Crystal; Space group; Theory; Result
Zn5In2S8; I-4m2; r²SCAN shifted to the HSE06 gap; "refractive index at 589 nm (across c) 2.46; refractive index at 589 nm (along c) 2.44"
Ti3Ir2Pd; P4/mmm; r²SCAN; mean interband ε2 from 800 to 2500 nm 42
pyrite-type osmium disulfide; Pa-3; r²SCAN; "bulk over shear modulus 1.37; longitudinal sound speed 6.60 km/s; transverse sound speed 4.01 km/s; mean sound speed 4.43 km/s; Debye temperature 536 K; minimum lattice thermal conductivity 1.3 W/(m K)"
Ni24Pt5; I-43m; r²SCAN; "nearest neighbours (Ni–Ni) 2.27 Å; nearest neighbours (Ni–Pt) 2.47 Å"